First-principles data

Within DFT (r2SCAN), a (110)-oriented monoclinic Pt5Cu surface in C2/m (10.7 Å thick layer) is found to have a N(E) within ~0.2 eV of EF of 1.186 states/eV per atom.

trigonal CsRbMgCrH6 in P3m1 was studied in DFT (PBEsol), where its calculated band-gap energy equals 0.17 eV.

A neutral Hf vacancy defect (Vac_Hf) in cubic HfCu4Zn in F-43m (vs. pure elements, 24 atoms/cell) was studied in DFT (PBEsol), where its formation energy E_f equals 2.77 eV.

orthorhombic TiWB2 in Pmc21 was studied in r²SCAN+SOC, where its atomic volume equals 10.3 Å³/atom.